Simulation summary

With DFT-LDA, we obtain for trigonal intermetallic Cr₂Al (P3̄m1, no. 164) (spiral order, spins rotating in 120° steps) (remark: doubtful: it includes the strain energy of another functional's geometry) an energy relative to the parallel start of -0.016 meV per Cr atom.

With MS-B86bl, we obtain for tetragonal palladium silver sulfide Pd₅Ag₂S (I4mm, no. 107) a formation energy of -0.03 eV per atom.

Calculations on MoVPt2Se8 (P2/m) with GAM (remark: doubtful: it includes the strain energy of another functional's geometry) yield a formation energy of -0.03 eV per atom.

Calculations on rhombohedral magnesium lanthanum chromium oxide MgLa₂CrO₆ (R3̄, no. 148) ((0001) in-plane biaxial strain of +1.6%) with r²SCAN+SOC yield a density of states within about 0.2 eV of the Fermi level of 0.515 states/eV per atom, a largest spin moment on one atom of 2.058 μB and a largest orbital moment on one atom, in size of 0.054 μB.

With GLLB-SC, we obtain for orthorhombic cesium rubidium cadmium fluoride CsRb₂CdF₅ (Immm, no. 71) ((100) in-plane biaxial strain of -1.5%) an electron effective mass of 0.69 electron masses.

With HSE06+BSE, we obtain for rhombohedral COS (R3m, no. 160) a binding energy of the lowest direct exciton of 4.201 eV and an energy of the lowest bright exciton of 4.860 eV.

With WC, we obtain for tetragonal HfTiGe₂O₈ (I4̄, no. 82) ((001) in-plane biaxial strain of -1.6%) a volume of 9.7 Å³ per atom.

Calculations on trigonal molybdenum cobalt silicide MoCo₃Si₅ (P3m1, no. 156) with PET-OMat-S (machine-learned potential) yield a shear modulus (Hill average) of 77.95 GPa, a Young's modulus (Hill average) of 201.1 GPa, an elastic constant C11 of 258.7 GPa, an elastic constant C12 of 99.05 GPa, an elastic constant C13 of 112.8 GPa and an elastic constant C33 of 267.4 GPa.

Calculations on trigonal rubidium lithium molybdenum oxide RbLiMoO₄ (P31c, no. 159) (fixed RbLiCrO₄ cell) with HSE06 hybrid DFT yield a calculated band gap of 6.21 eV.

Calculations on monoclinic La₃NOS₂ (C2/m, no. 12) with MACE-MPA-0+D3(BJ) (machine-learned potential) yield a shear modulus (Hill average) of 36.91 GPa, a Young's modulus (Hill average) of 93.87 GPa, a Poisson's ratio (Hill average) of 0.272, a longitudinal speed of sound in a polycrystal of 4.664 km/s, a transverse speed of sound in a polycrystal of 2.612 km/s and an elastic Debye temperature of 307.1 K.

With MACE-MPA-0 (machine-learned potential), we obtain for AgHF2 (P63/mmc) (+0.8% biaxial strain in the (0001) plane) a volume of 15.3 Å³ per atom.

Calculations on orthorhombic Ta₃ReS₆Se₂ (Imm2, no. 44) ((010) in-plane biaxial strain of +3%, no out-of-plane cell relaxation) with HSE06+D3(BJ) yield a calculated band gap of 0.00 eV.

With DFT (PBEsol), we obtain for Ba2SnOS3 (Immm) (remark: without LO-TO splitting) a highest zone-center phonon of 500 cm⁻¹.

Calculations on WCrSi4C6 (P3m1) (+0.8% biaxial strain in the (0001) plane) with SevenNet-l3i5 (machine-learned potential) yield a volume of 11.1 Å³ per atom.

With r²SCAN+SOC, we obtain for orthorhombic Nb₂ZrTaW₄Si₄ (Amm2, no. 38) a density of states within about 0.4 eV of the Fermi level of 0.643 states/eV per atom.

Calculations on ZrPd5Ga (P4/mmm) (+2% uniaxial strain along [001]) with DFT (PBEsol) yield a volume of 15.9 Å³ per atom.

With DFT-LDA, we obtain for rhombohedral KYCl₂Br₂ (R3m, no. 160) (remark: doubtful: it includes the strain energy of another functional's geometry) a formation energy of -2.22 eV per atom.

With r²SCAN+SOC, we obtain for Au3AgIn3Sb2 (I-4m2) (-3% biaxial strain in the (110) plane, other dimensions held) a calculated band gap of 0.00 eV.

Calculations on Zr8W (I4/mmm) with HSE06 hybrid DFT yield a formation energy of 0.19 eV per atom.

With EAM (force field), we obtain for monoclinic intermetallic AlNi₂Cu₅ (C2/m, no. 12) (at 10 GPa) a volume of 11.2 Å³ per atom.

Calculations on monoclinic La₂NSeF (C2/m, no. 12) with PET-MAD-S 1.6 (machine-learned potential) (remark: without LO-TO splitting) yield a highest zone-center phonon of 499 cm⁻¹.

Calculations on trigonal lead zinc telluride PbZn₅Te₆ (P3m1, no. 156) with DFT-LDA (remark: doubtful: it includes the strain energy of another functional's geometry) yield a formation energy of -0.19 eV per atom.

With MACE-MPA-0 (machine-learned potential), we obtain for NbInF3 (Pm-3m) a shear modulus (Hill average) of 13.80 GPa, a Young's modulus (Hill average) of 38.32 GPa, an elastic constant C11 of 130.6 GPa, an elastic constant C12 of 20.51 GPa, an elastic constant C44 of 2.52 GPa and a highest zone-centre vibration of the computed cell of 450.4 cm⁻¹.

Calculations on Sb4SSe3Te2 (R3m) (-3% biaxial strain in the (0001) plane) with TASK yield a hole mass (harmonic mean over directions) of 0.882 m_e.